Simulation summary

* H atom adsorbed on Ir(211) at a F precoverage of 14.6 nm⁻², surface cell area 1.09 nm²: rev-vdW-DF2 (remark: the layer rearranges into a lower form than its reference; the layer has a lower arrangement that the search missed) adsorbate net charge from Bader charge analysis 0.05 e, work function shift upon adsorption -0.03 eV, highest harmonic wavenumber of the adsorbate 2138 1/cm
* BH₃ on N(CH₃)₂-precovered Mo(321) (3.6 N(CH₃)₂/nm²), surface cell area 1.11 nm²: rev-vdW-DF2 adsorbate net charge from Bader charge analysis -0.90 e, work function shift upon adsorption -0.01 eV, highest harmonic wavenumber of the adsorbate 1970 1/cm
* 1,3-CHD* on Ru(0001) precovered with 4.9 C₂H₅ nm⁻², 1.02 nm² cell, chd: 1,3-cyclohexadiene: rev-vdW-DF2 (remark: the layer has a lower arrangement that the search missed; the search may have missed a lower arrangement of the layer) adsorbate net charge from Bader charge analysis -0.45 e, work function shift upon adsorption 0.05 eV, highest harmonic wavenumber of the adsorbate 3077 1/cm
* NH adsorbed on the Rh(100) surface: rev-vdW-DF2 adsorbate net charge from Bader charge analysis -0.57 e, change in work function due to adsorption of one adsorbate per 1.16 nm² -0.23 eV, highest harmonic wavenumber of the adsorbate 3310 1/cm